formula, symmetry, case, method, remark, result
ordered Mg0.5Hg0.5Te, R3m, -, r2SCAN meta-GGA, -, V/N 35 Å^3/atom
Ag2CdGeTe4, I-4, -, "HSE06 with spin-orbit coupling where it matters, at 300 K", -, n-type DOS effective mass m_d* at the HSE06 level 0.08 m_e
Pd8Sn2Ge, P4/mmm, (112) surface, r2SCAN meta-GGA, -, E_vac − E_F 4.7 eV
AgGaO2, Pna21, "temperature: 300, bands: hse06, carriers: holes, doping: 19", "AMSET without the carriers' screening of phonons (r²SCAN's bands fitted to HSE06's, with spin-orbit coupling)", -, "AMSET hole drift mobility at room temperature 1 cm²/(V s); hole mobility μ_h at room temperature along the second-highest-mobility axis (AMSET) 1 cm²/(V s); POP share of the total hole scattering rate at room temperature (pure crystal) 57 %; inverse hole lifetime due to polar phonons in the impurity-free crystal at room temperature 225.9 per ps; μ_h (p = 10¹⁹ cm⁻³, 300 K, AMSET) 1 cm²/(V s); AMSET electrical conductivity at room temperature for a hole concentration of 10¹⁹ cm⁻³ 1 S/cm"
Ag2InGaTe4 (102), I-4, -, r2SCAN meta-GGA, -, surface energy per unit area 0.3 J/m^2
Ta4BTe8, Pbam, -, r²SCAN+rVV10, -, width of the hyperbolic energy window 0.00 eV; chroma C* 2; L* value 68.6; redness (a*) -1; b* -2; lowest principal plasma energy 0.80 eV
Sb2AsS2, C2/m, "gap: HSE06, wavelength: 589, thickness: 500", "r²SCAN+rVV10 with independent particles and HSE06's gap, where absorption reaches 1 per μm", "by direct transitions alone, 0.26 eV above the indirect gap", photon energy at α = 1 × 10⁴ cm⁻¹ 0.90 eV
ZnV2O6, Pbcn, -, "AMSET without the carriers' screening of phonons (r²SCAN's bands fitted to HSE06's, with spin-orbit coupling)", -, "AMSET electron drift mobility at T = 900 K 0.0 cm²/(V s); peak n-type thermoelectric power factor S²σ at 900 K from AMSET 1.2 μW/(cm K²); AMSET thermopower at n = 10¹⁹ cm⁻³ and T = 900 K -622 μV K⁻¹; zT_max (n-type, 900 K, assumed κ_lat) 0.11; μ_e (AMSET, 900 K, second-best axis) 0.0 cm²/(V s); 1/τ_POP (electrons, pure crystal, 900 K) 816.5 per ps"
AuScO2, R-3m, -, r2SCAN meta-GGA, -, "a-axis lattice thermal conductivity at room temperature (r2SCAN, phonon BTE) 14.95 W/m-K; b-axis lattice thermal conductivity at room temperature from the Boltzmann transport equation with r2SCAN 14.95 W/m-K; κ_ph ∥ c (300 K, BTE, r2SCAN) 20.49 W/m-K; Λ_50 at room temperature (phonon BTE, r2SCAN) 40.7 nm; isotropic average of the lattice thermal conductivity tensor at room temperature without isotopic disorder (phonon Boltzmann equation, r2SCAN meta-GGA) 16.80 W/m-K; four-phonon contribution to the total scattering rate of heat-carrying phonons at room temperature (BTE, r2SCAN) 14.7 %"
scheelite-type NaNdMo2O8, -, -, r2SCAN meta-GGA, 4f moments left out, net magnetic moment μ 0.0 μB/atom
BeHgSi2As4, I-4, -, r2SCAN meta-GGA, -, "a-axis lattice thermal conductivity at room temperature (r2SCAN, phonon BTE) 9.78 W/m-K; b-axis lattice thermal conductivity at room temperature from the Boltzmann transport equation with r2SCAN 9.78 W/m-K; κ_ph ∥ c (300 K, BTE, r2SCAN) 7.67 W/m-K; Λ_50 at room temperature (phonon BTE, r2SCAN) 203.7 nm; isotropic average of the lattice thermal conductivity tensor at room temperature without isotopic disorder (phonon Boltzmann equation, r2SCAN meta-GGA) 9.13 W/m-K; four-phonon contribution to the total scattering rate of heat-carrying phonons at room temperature (BTE, r2SCAN) 12.5 %"
Y2PtGe, P21/m, -, r2SCAN meta-GGA, -, E_form -1.2 eV/atom